Calculated properties

Crystal  Space group  System  Method  Remark  Cu 2p binding-energy shift from the defect-free crystal in the initial-state approximation (average of 2 atoms 3.7 Å from the defect center) [eV]  Initial-state ΔBE(Cu 2p) vs. defect-free crystal (single atom at r = 3.9 Å from defect center) [eV]  Cu 2p binding-energy shift from the defect-free crystal in the initial-state approximation (average of 2 atoms 4.0 Å from the defect center) [eV]  Initial-state ΔBE(Cu 2p) vs. defect-free crystal (single atom at r = 4.3 Å from defect center) [eV]  Initial-state ΔBE(Cu 2p) vs. defect-free crystal (single atom at r = 4.6 Å from defect center) [eV]
Cu2O (cuprous oxide)  No. 224  complex of a Cl atom occupying an O lattice site and a Zn atom occupying a Cu lattice site, net charge 0 e  r2SCAN meta-GGA  such values missed their lab check, which had only other elements  0.07  -0.20  -0.53  0.12  0.15